DFT (LDA) gives cubic NiCu7 [Fm-3m] (constrained to the PdCu7 lattice) a magnetic moment per atom of 0.0 Bohr magnetons per atom.

revTPSS predicts that tetragonal MnVCo6Al4 [I4/mmm] has a magnetic moment per atom of 0.5 Bohr magnetons per atom.

DFT-r2SCAN predicts that monoclinic Sc2NbVO7 [Cm] has a magnetic moment per atom of 0.2 Bohr magnetons per atom.

DFT (LDA) gives trigonal MnHgS2 [P3m1] a magnetic moment per atom of 1.2 Bohr magnetons per atom.

MS-B86bl gives tetragonal IrPd5As [P4/mmm] a magnetic moment per atom of 0.2 Bohr magnetons per atom.

BEEF-vdW gives HfVSi2O7 [C2] (at 3 GPa) a magnetic moment per atom of 0.3 Bohr magnetons per atom.

DFT-r2SCAN predicts that triclinic Cu3V2O8 [P-1] has a magnetic moment per atom of 0.2 Bohr magnetons per atom.

DFT (LDA) gives tetragonal Sc3Co2Sn [P4/mmm] a magnetic moment per atom of 0.0 Bohr magnetons per atom.

DFT-HSE06 predicts that η-Mn3N2 [I4/mmm] (ε_biax = -1.5% in the (001) plane) has a magnetic moment per atom of 0.0 Bohr magnetons per atom.

r2SCAN+SOC gives NbTiFe [Imma] (remark: doubtful) a magnetic moment per atom of 0.4 Bohr magnetons per atom.

HISS predicts that TiMnTe4 [P-3m1] (at 2 GPa) has a magnetic moment per atom of 0.5 Bohr magnetons per atom.

N12-SX predicts that rhombohedral CdMn2SnO6 [R3] has a magnetic moment per atom of 0.8 Bohr magnetons per atom.

WC gives rhombohedral CrRu2In [R-3m] (remark: not the ground state) a magnetic moment per atom of 0.0 Bohr magnetons per atom.

DFT (LDA) gives rhombohedral GeMoTe3 [R-3] (remark: doubtful: a missing or small moment may come from starting with too little spin, or none) a magnetic moment per atom of 0.0 Bohr magnetons per atom.

r2SCAN+D3(BJ) gives orthorhombic CuSiO3 [Pmma] (uniaxially strained by -1.5% along [010]) (remark: not the ground state) a magnetic moment per atom of 0.2 Bohr magnetons per atom.

DFT (LDA) gives trigonal Ca2CoZnO2Se2 [P3m1] (remark: not the ground state) a magnetic moment per atom of 0.3 Bohr magnetons per atom.

optB88-vdW gives trigonal RuIrPbO6 [P312] (under 8 GPa) a magnetic moment per atom of 0.1 Bohr magnetons per atom.

r2SCAN+rVV10 gives trigonal VSnS2Se2 [P-3m1] a magnetic moment per atom of 0.2 Bohr magnetons per atom.

TM predicts that orthorhombic MgMn2Se2Te [Imm2] (constrained to the MgZn2Se2Te lattice) has a magnetic moment per atom of 1.7 Bohr magnetons per atom.

DFT-r2SCAN predicts that tetragonal CaFe2Si2 [I4/mmm] (uniaxially strained by +1% along [100]) has a magnetic moment per atom of 0.8 Bohr magnetons per atom.

DFT-r2SCAN predicts that BaCo2Cu [Cm] has a magnetic moment per atom of 0.6 Bohr magnetons per atom.

B1WC gives NiPtF6 [R-3] a magnetic moment per atom of 0.2 Bohr magnetons per atom. Experiment gives it a saturation moment per atom of 0.136 μB (LiSbF6 type, 4.2 K, magnetization vs 1/H).

DFT (LDA) gives 1T-VSe2 (uniaxially strained by -1% along [0001]) a magnetic moment per atom of 0.0 Bohr magnetons per atom.

TM gives rhombohedral Zr2VAl3 [R-3m] (+2.4% strain along [0001], no Poisson relaxation) a magnetic moment per atom of 0.1 Bohr magnetons per atom.